amorphous In-Ga-Zn-O (In:Ga:Zn = 2:1:1), O atom (neighbours Zn at 1.92 Å (which has 3 O), In at 2.10 Å (5 O), In at 2.12 Å (6 O); 2.68 Å from the defect) at interstitial H (charge -1; as H on metal; nearest metals Zn at 1.7 Å, Zn at 1.7 Å, In at 2.5 Å, Ga at 3.0 Å and Zn at 3.2 Å)
functional: r²SCAN ΔSCF
remark: not checked against measurements; a learned potential made the glass; usually not the lowest form at this charge; without the cell's charged background, about 0.2 eV higher per unit of positive charge
O 1s binding energy relative to the average for oxygen in the defect-free film: -0.69 eV

InGaZnO4 (P2/m), P on O's site, with its cations ordered, on the O site with 3 In + 1 Zn neighbours at a mean 2.12 Å, net spin 1 μB at charge +4 and 0 μB at charge +3
functional: DFT-r2SCAN
remark: it has rearranged away from the named sites; one charge is never the lowest (negative U); an unsure charge correction; one vibration describes it poorly; such values missed their lab check
Huang–Rhys factor in charge state +4, starting from the geometry of charge state +3: 48
effective phonon energy ħΩ in charge state +4, along the +4/+3 configuration coordinate: 19 meV
effective phonon energy ħΩ in charge state +3, along the +4/+3 configuration coordinate: 20 meV

Sr-substituted polar orthorhombic ZrO2 with Sr on 3.12% of cation sites and 1.56% of the O sites vacant to compensate it, single-domain (001) epitaxial film at 0% in-plane biaxial strain, single Zr31SrO63 SQS, 1 ∥ long axis, 3 ∥ polarization defined relative to the fluorite phase
functional: DFT (LDA)
remark: not checked against measurements
elastic stiffness constant C44: 83 GPa
elastic stiffness constant C55: 85 GPa
elastic stiffness constant C66: 116 GPa

two-atom system of uncharged Ba and Tl in free space, lowest-energy state found, with respect to the isolated atoms
functional: scalar-relativistic CCSD(T)
remark: not checked against measurements
interaction energy ΔE_int at 1 Å: 384.5 eV
interaction energy ΔE_int at 1.1 Å: 248.8 eV

individual Rh ad-atom on Rh(111) whose topmost layer has one in four atoms replaced by Sn
functional: DFT-PBEsol
remark: the added element's arrangement is assumed
shortest distance to an Rh atom at the most stable adsorption site: 2.43 Å
vertical adatom height in the most favourable adsorption site, referenced to the clean surface's outermost atom: 1.59 Å
Bader partial charge at the energetically preferred site: -0.13 e
size of the adatom's Hirshfeld spin moment at its lowest-energy binding site: 0.00 μB

hydroxylated anatase TiO2 (001) facet with 4.7 singly coordinated OH groups per nm², surface O atom (bonded to Ti, and to Ti of the adsorbate; level with the adsorbate-free surface's top heavy atom) beside the adsorbed product of the step O-Ti(NMe2)3* + H2O → O-Ti(NMe2)2(OH)* + HNMe2 (earlier: Ti(NMe2)4 binds at O-H and loses NMe2 as HNMe2), areal coverage of 0.78 per square nanometer
functional: PBEsol ΔSCF on r²SCAN+rVV10 geometries
remark: its lab check passed, but had no case like this; the real surface's full reconstruction is left out; the product may have lower forms
O 1s core-electron binding energy (CEBE) from the adsorbate-free substrate's vacuum level on a scale anchored to one measured line: 535.39 eV
O 1s CLS relative to the substrate component: -0.29 eV

dried amorphous SiO2 substrate with exposed, strained silicon sites and 1.4 × 10¹⁴ free OH groups per cm², O atom (in C5H7O2; bonded to C, and to Si of the surface; O-C 1.30 Å, O-surface Si 1.74 Å) of reacted acetylacetone (enol) (split into C5H7O2 (on Si) and H (on O)), areal coverage of 0.69 per square nanometer
functional: PBEsol ΔSCF on r²SCAN+rVV10 geometries
remark: its lab check passed, but had no case like this; one small patch, and a learned potential made the glass; the surface is metastable, as it has a lower form; other products may be lower
O 1s core-electron binding energy (CEBE) from the adsorbate-free substrate's vacuum level on a scale anchored to one measured line: 539.17 eV
O 1s CLS relative to the substrate component: 0.99 eV

clean (0001) surface of ruthenium, C atom (bonded to 3 H and O; one of 4 alike) of intact adsorbed Hf(OMe)4, areal coverage of 0.99 per square nanometer
functional: RPBE ΔSCF on r²SCAN+rVV10 geometries
remark: its lab check passed, but had no case like this; the hole is probably overscreened in this small cell; a charge-transfer final state, so the main line may lie higher
C 1s XPS peak position on a Fermi-referenced binding-energy scale calibrated with one measured line: 286.68 eV